First-principles data

crystal, case, functional, remark, vertical CTL from q = -1 to q = 0 with respect to the InAs VBM [eV], lattice relaxation energy following the vertical -1 → 0 transition [eV], ΔQ (0/-1) [amu^½ Å]
In vacancy near the interface of HfO₂ on In-terminated InAs(001), "in InAs, 1.0 Å from HfO₂/InAs interface 2, lower cation-terminated InAs(001) face, site coordinated by 2 As and 2 O", HSE, one site in one model; one charge is only metastable; the defect moves or rebonds away from this site; this method missed its lab check; includes rebonding, 0.39, 0.30, 5.4